Calculated properties

Formula; Symmetry; Case; Method; Remark; Result
cubic Hf3 Mg1 P4; Pm3̄m, #221; -; DFT-PBEsol; -; min. optical phonon freq. at Γ (imag. as negative) 72.23 cm^-1
tetragonal In1 Mg2 Sn1 Sr1; I4mm, #107; -; DFT-PBEsol; -; "C33 88.09 GPa; C44 31.42 GPa; Poisson's ratio from the Hill-averaged bulk and shear moduli 0.224; v_L (polycrystal) 4.157 km/s; isotropic aggregate V_S 2.479 km/s; θ_D^el 271.4 K"
Sr2MoWO6; P-1; -; DFT-PBEsol; -; atomic volume 12.4 A^3/atom
hexagonal As2 Ca3 P1; P6̄2m, #189; uniaxial [0001] strain of +1.5%, laterally clamped; DFT-HSE06; without LO-TO splitting; highest optical phonon frequency at Γ 406 cm^-1
monoclinic Ga2 Li2 Se3 Te1; C2, #5; -; DFT (LDA); -; average electron effective mass 0.22 mₑ
monoclinic Ga1 Se4 Ta1; P2/c, #13; -; DFT-HSE06; -; formation energy -0.62 eV atom⁻¹
cubic Co1 Hf1 Ru1 Zn1; F4̄3m, #216; -; DFT-HSE06; -; formation energy -0.26 eV atom⁻¹
tetragonal Al2 As1 In2 P3; P4̄m2, #115; -; DFT-HSE06; -; formation energy -0.51 eV atom⁻¹